First-principles data

Within DFT (r2SCAN), a (131)-oriented surface of Cs2Cr3Te6 (cesium chromium telluride) (C2/m) is found to have a work function of 4.03 eV.

Within DFT (r2SCAN), a (001)-oriented surface of BaAgO2 (barium silver oxide) (P4/mmm) is found to have a work function of 1.86 eV.

Within DFT (r2SCAN), a (10-12)-oriented surface of IrB3 (iridium boride) (P63/mmc) is found to have a work function of 4.83 eV.

A (111)-oriented surface of Zr3In intermetallic (P4/mmm) was studied in r2SCAN+rVV10, where its work function equals 3.99 eV.

Within DFT (r2SCAN), the (201) surface of TcSi (P213) is found to have a work function of 4.55 eV.

Within DFT (r2SCAN), a (01-12)-oriented surface of Ta6Zn7 intermetallic (R-3m) is found to have a work function of 4.29 eV.

The (110) surface of Zr2Cd (I4/mmm) was studied in DFT (r2SCAN), where its work function equals 3.61 eV.

Within DFT (PBEsol), the (111) surface of Ca3Au2Bi2 (Cmmm) is found to have a work function of 3.52 eV.

Within r2SCAN+rVV10, a (011)-oriented surface of Hg3Bi4Sb2 (mercury bismuth antimonide) (P-1) is found to have a work function of 4.22 eV.

Within r2SCAN+rVV10, a (100)-oriented surface of Mg7Au2In intermetallic (I4/mmm) is found to have a work function of 3.94 eV.

A (11-23)-oriented surface of W5N6 (tungsten nitride) (P63/mcm) was studied in DFT (r2SCAN), where its work function equals 4.21 eV.

Within DFT (r2SCAN), GeSiTe3 (0001) (P-31m) is found to have a work function of 5.12 eV.

Within DFT (r2SCAN), a (010)-oriented surface of Sr2Rh5B4 (strontium rhodium boride) (Fmmm) is found to have a work function of 2.37 eV.

A (001)-oriented surface of Sc6Ir2O (scandium iridium oxide) (P21/c) was studied in DFT (r2SCAN), where its work function equals 3.03 eV.

Within DFT (PBEsol), MnP-type rhodium monoarsenide (001) is found to have a work function of 4.74 eV.

niobium indium carbide MAX phase (10-10) (P63/mmc) was studied in DFT (r2SCAN), where its work function equals 4.02 eV.

A (210)-oriented surface of Ti4Fe intermetallic (I4/m) was studied in DFT (r2SCAN), where its work function equals 3.83 eV.

hexagonal dinickel silicide (11-20) (no spin) was studied in DFT (PBEsol), where its work function equals 5.12 eV. As measured, Ni2Si (Pnma) has a work function of 4.9 eV.

Within DFT (r2SCAN), a (111)-oriented surface of YRh3C (yttrium rhodium carbide) (Pm-3m) is found to have a work function of 4.45 eV.

A (311)-oriented surface of In3S4 (indium sulfide) (Fd-3m) was studied in DFT (r2SCAN), where its work function equals 4.40 eV.

A (110)-oriented surface of V2NiGa intermetallic (Immm) was studied in DFT (r2SCAN), where its work function equals 4.06 eV.

Within DFT (r2SCAN), a (10-12)-oriented surface of Nb4GaC3 (niobium gallium carbide) (P63/mmc) is found to have a work function of 3.50 eV.

A (104)-oriented surface of Sc5Ag3 intermetallic (P4/mmm) was studied in DFT (r2SCAN), where its work function equals 3.63 eV.

trigonal Cr5S6 (0001) was studied in DFT (r2SCAN), where its work function equals 4.27 eV.